rhombohedral Si5CGe4 (R3m), +3% biaxial (0001) strain at constant perpendicular cell length by SevenNet-0 (machine-learned potential) → E_strain 13.54 meV/atom, direction-averaged in-plane stress σ_ip (positive for tension) 3.645 GPa
trigonal TeSe (P3_221), under biaxial strain of +1.6% in the (0001) plane by DFT (LDA) → E_strain 2.015 meV/atom, direction-averaged in-plane stress σ_ip (positive for tension) 0.749 GPa
hexagonal WMoS4 (P-6m2), under biaxial strain of +1% in the (0001) plane by GFN1-xTB (tight binding) (remark: doubtful: it relaxed to a cell whose proportions differ from the given one's by over 8%) → E_strain 2.267 meV/atom, direction-averaged in-plane stress σ_ip (positive for tension) 2.067 GPa
Cs2O (R-3m), +1.5% shear strain between [0001] and [1-100] by DFT-PBE → E_strain 0.006 meV/atom, shear stress 0.003 GPa
rhombohedral Hg5Se2Te3 (R3m), under biaxial strain of +3% in the (001) plane by DFT-PBEsol → E_strain 13.19 meV/atom, direction-averaged in-plane stress σ_ip (positive for tension) 2.039 GPa
tetragonal FeSrCO2 (P4/mmm), uniaxial [001] strain of -4.5%, laterally clamped by SevenNet-0 (machine-learned potential) → E_strain 39.96 meV/atom, axial stress under uniaxial loading (tensile positive) -27.20 GPa
zinkosite (ZnSO4), under biaxial strain of -3% in the (100) plane by DFT-PBE → E_strain 8.147 meV/atom, direction-averaged in-plane stress σ_ip (positive for tension) -3.406 GPa
trigonal Ti3SrBa2O9 (P-3m1), uniaxial [11-20] strain of -3%, laterally clamped by MACE-MPA-0 (machine-learned potential) → E_strain 12.43 meV/atom, axial stress under uniaxial loading (tensile positive) -10.68 GPa
RuGe (Pm-3m), +1.2% uniaxial strain along [001] by DFT (LDA) → E_strain 2.167 meV/atom, axial stress under uniaxial loading (tensile positive) 4.482 GPa
SnSi3C2Ge2 (Pmm2), +1.6% biaxial strain in the (001) plane by DFT (r2SCAN) (remark: doubtful) → E_strain 1.030 meV/atom
MoW2S3Se3, two-dimensional crystal, uniaxial ΔL/L_0 = +3.6% along the in-plane direction orthogonal to a shortest lattice vector by Stillinger-Weber (force field) → E_strain 13.29 meV/atom, uniaxial membrane stress (negative in compression) 3.872 N/m
Ti2HfMoC4 (C2/m), -2.4% uniaxial strain along [010] by PET-OMAD-S (machine-learned potential) → E_strain 7.455 meV/atom, axial stress under uniaxial loading (tensile positive) -9.712 GPa
orthorhombic TaAlO4 (Cmc2_1), uniaxial [001] strain of +3%, laterally clamped by DFT-PBE → E_strain 4.549 meV/atom, axial stress under uniaxial loading (tensile positive) 3.864 GPa
orthorhombic SnZrPb2O6 (Pmm2), under biaxial strain of +2.4% in the (010) plane by DFT-PBEsol (remark: doubtful) → E_strain 11.56 meV/atom
monoclinic MoWSe4 (P2_1/m), uniaxial strain ∥ [100]: +2.4% by r2SCAN+rVV10 → E_strain 7.048 meV/atom, axial stress under uniaxial loading (tensile positive) 4.450 GPa
ferroelectric NaNO2, uniaxial strain ∥ [010]: +1% by DFT-PBE → E_strain 0.140 meV/atom, axial stress under uniaxial loading (tensile positive) 0.505 GPa
monoclinic TiW2HfO8 (P2/m), under biaxial strain of -1.2% in the (001) plane by PET-OMat-S (machine-learned potential) (remark: doubtful: it relaxed to a cell whose proportions differ from the given one's by over 8%) → E_strain 2.855 meV/atom, direction-averaged in-plane stress σ_ip (positive for tension) -3.177 GPa
tetragonal Pb4PtRh (I422), shear strain of +4.5% between the [001] and [110] directions by PET-OMAD-S (machine-learned potential) → E_strain 2.614 meV/atom, shear stress 0.869 GPa
orthorhombic W2Ta (Fmmm), under biaxial strain of +1.2% in the (001) plane by EAM (force field) → E_strain 6.613 meV/atom, direction-averaged in-plane stress σ_ip (positive for tension) 5.242 GPa
rhombohedral Ge13Si (R3m), +3% biaxial (10-10) strain at constant perpendicular cell length by DFT (r2SCAN) → E_strain 21.50 meV/atom, direction-averaged in-plane stress σ_ip (positive for tension) 4.728 GPa
orthorhombic TiHfGe2Si2 (F222), uniaxial strain ∥ [100]: -3% by DFT-PBEsol (remark: doubtful) → E_strain 11.68 meV/atom
ReO3-type WO3, under biaxial strain of +2% in the (001) plane by PET-OMat-S (machine-learned potential) → E_strain 21.17 meV/atom, direction-averaged in-plane stress σ_ip (positive for tension) 11.19 GPa
rutile RuO2, under biaxial strain of -2.4% in the (001) plane by GFN1-xTB (tight binding) → E_strain 11.29 meV/atom, direction-averaged in-plane stress σ_ip (positive for tension) -7.993 GPa
Tl2ClI (Amm2), -1.6% biaxial strain in the (001) plane by optB88-vdW → E_strain 3.086 meV/atom, direction-averaged in-plane stress σ_ip (positive for tension) -0.894 GPa